Calculated properties

1. BaPt6Sb4 (I-42m): r²SCAN mean imaginary part of the interband dielectric function from 800 to 2500 nm 33
2. Mg$_2$Au$_8$Ga (No. 71): r²SCAN mean imaginary part of the interband dielectric function from 800 to 2500 nm 44